{"compound": "Cu2SnSiO6", "space_group": "Pmm2", "system": "on the lattice of Cu2SnGeO6", "method": "PBEsol+DMFT", "highest long-lived on-site d-electron moment in the paramagnetic (PM) phase [μB]": 0.892, "largest unscreened (instantaneous) d-shell local moment [μB]": 0.956}
{"compound": "V5Pt", "space_group": "Cmmm", "system": "on the lattice of V5Ni", "method": "PBEsol+DMFT", "highest long-lived on-site d-electron moment in the paramagnetic (PM) phase [μB]": 0.186, "largest unscreened (instantaneous) d-shell local moment [μB]": 1.894, "quasiparticle mass enhancement factor m*/m_b": 1.242}
{"compound": "nickel aluminum antimonide (NiAlSb)", "space_group": "F4̄3m", "method": "PBEsol+DMFT", "highest long-lived on-site d-electron moment in the paramagnetic (PM) phase [μB]": 0.039, "largest unscreened (instantaneous) d-shell local moment [μB]": 0.943, "quasiparticle mass enhancement factor m*/m_b": 1.099}
{"compound": "intermetallic TaNi₅", "space_group": "P6̄2m", "method": "PBEsol+DMFT", "highest long-lived on-site d-electron moment in the paramagnetic (PM) phase [μB]": 0.097, "largest unscreened (instantaneous) d-shell local moment [μB]": 1.038, "quasiparticle mass enhancement factor m*/m_b": 1.414}
{"compound": "MoSi2-type Zr₂Pd", "system": "strained +1.5% in shear between [110] and [001]", "method": "PBEsol+DMFT", "highest long-lived on-site d-electron moment in the paramagnetic (PM) phase [μB]": 0.024, "largest unscreened (instantaneous) d-shell local moment [μB]": 0.796, "quasiparticle mass enhancement factor m*/m_b": 1.009}
{"compound": "vanadium disulfide", "space_group": "P4₂/mnm", "method": "PBEsol+DMFT", "highest long-lived on-site d-electron moment in the paramagnetic (PM) phase [μB]": 0.403, "largest unscreened (instantaneous) d-shell local moment [μB]": 1.828, "quasiparticle mass enhancement factor m*/m_b": 1.406}
{"compound": "Cu2FeBr4", "space_group": "I-42m", "method": "PBEsol+DMFT", "highest long-lived on-site d-electron moment in the paramagnetic (PM) phase [μB]": 3.886, "largest unscreened (instantaneous) d-shell local moment [μB]": 3.903}
{"compound": "TiSiC₂", "space_group": "P4̄m2", "method": "PBEsol+DMFT", "highest long-lived on-site d-electron moment in the paramagnetic (PM) phase [μB]": 0.047, "largest unscreened (instantaneous) d-shell local moment [μB]": 1.441}
{"compound": "titanium monotelluride", "space_group": "P6̄m2", "method": "PBEsol+DMFT", "highest long-lived on-site d-electron moment in the paramagnetic (PM) phase [μB]": 0.125, "largest unscreened (instantaneous) d-shell local moment [μB]": 1.704, "quasiparticle mass enhancement factor m*/m_b": 1.327}
{"compound": "stannite Ag₂CoSnS₄", "system": "ε_biax = +1.6% in the (100) plane, all other strains zero", "method": "PBEsol+DMFT", "highest long-lived on-site d-electron moment in the paramagnetic (PM) phase [μB]": 2.848, "largest unscreened (instantaneous) d-shell local moment [μB]": 2.885}
{"compound": "scandium nickel silicide (Sc₂Ni₂Si)", "space_group": "Immm", "method": "PBEsol+DMFT", "highest long-lived on-site d-electron moment in the paramagnetic (PM) phase [μB]": 0.026, "largest unscreened (instantaneous) d-shell local moment [μB]": 0.990, "quasiparticle mass enhancement factor m*/m_b": 1.065}
{"compound": "intermetallic LaTaNbPt₂", "space_group": "I4̄m2", "method": "PBEsol+DMFT", "highest long-lived on-site d-electron moment in the paramagnetic (PM) phase [μB]": 0.249, "largest unscreened (instantaneous) d-shell local moment [μB]": 1.778, "quasiparticle mass enhancement factor m*/m_b": 1.058}